r2SCAN meta-GGA gives a fluorine–hydrogen defect pair (F_i–H_i) in α-quartz silicon(IV) oxide (P3221) (charge 0, C1 symmetry, local vibrational mode: the 2nd highest of 3, a bend or wag of H across its bond to O, in a phonon gap) (remark: its lab check passed, but had no case like this; less sure, as it changed much in a smaller cell) a harmonic wavenumber of 1015 cm-1.
r2SCAN+rVV10 gives the band of the umbrella of SiH3 bonded to Si (mixed with the umbrella of SiH3 bonded to Ge; one mode per cell) at the reacting site after the step Si2H6(g) → SiH3* + SiH3* (at the two atoms of one dimer (bare Si and bare Ge)) on otherwise H-covered Si(001)-2×1 (2.4 nm² cell) (remark: the product may have lower forms) a harmonic wavenumber of 868 cm-1 and a harmonic wavenumber with D in place of H of 644 cm-1.